Computed values

When monoclinic Fe7Hf2 (space group C2/m) is calculated with DFT-PBEsol, the mean density of states in a window of roughly ±0.4 eV centred on E_F is 1.054 states/eV per atom, the spin polarization ratio near the Fermi energy is -19.25 % and the largest local magnetic moment (spin contribution) is 2.115 Bohr magnetons. We ran r2SCAN+rVV10 on a neutral Se vacancy (site 5 of 6) in PdZrMoSe6 (space group Cm) (27-atom cell) and found that its mean density of states in a window of roughly ±0.4 eV centred on E_F is 0.319 states/eV per atom. When a Se atom occupying a Sb lattice site (SeSb) in orthorhombic Ga4NP2Sb (space group Pmm2) (1 out of 4) is calculated with r2SCAN+SOC, the mean density of states in a window of roughly ±0.4 eV centred on E_F is 0.120 states/eV per atom. We ran DFT-r2SCAN on Ca2MnNi3As4 (space group C222) and found that its mean density of states in a window of roughly ±0.4 eV centred on E_F is 0.417 states/eV per atom, its spin polarization ratio near the Fermi energy is 10.88 % and its largest local magnetic moment (spin contribution) is 3.864 Bohr magnetons. We ran LAK on tetragonal MgN5Zr4 (space group I4/m) and found that its mean density of states in a window of roughly ±0.4 eV centred on E_F is 0.215 states/eV per atom. We ran DFT-PBEsol on a Sn atom occupying a Bi lattice site (SnBi) in a sheet of BiCuZn (1 out of 8) (remark: doubtful) and found that its mean density of states in a window of roughly ±0.4 eV centred on E_F is 0.270 states/eV per atom. We ran DFT-HSE06 on a Pd atom occupying a Rh lattice site (PdRh) (11-fold site) in tetragonal AsRh5Ti (space group P4/mmm) (1 out of 20) (remark: doubtful: the average over energy may be far from the value at the Fermi level itself, and can even change the other way) and found that its mean density of states in a window of roughly ±0.4 eV centred on E_F is 0.503 states/eV per atom. When a neutral S-site vacancy (VS) in hexagonal C2MgSSc4 (space group P-6m2) (calculated in a cell of 32 atoms) is calculated with DFT-HSE06, the mean density of states in a window of roughly ±0.4 eV centred on E_F is 0.420 states/eV per atom.